First-principles data

With r2SCAN+rVV10, we obtain for a surface Ta atom (bonded to 5 N, and to F of the adsorbate; 0.5 Å below the adsorbate-free surface's top heavy atom) beside reacted CF3 (split into CF2 (on Ta) and F (on Ta)) on bare cubic TaN(100), distorted (coverage 0.65 per nm²) (remark: the thin slab distorts; the surface is metastable, as it has a lower form; other products may be lower) a smallest bonded Ta–N distance of 2.16 angstrom, a largest bond length d(Ta–N) of 2.29 angstrom and a surface–adsorbate Ta–F bond length of 1.91 angstrom.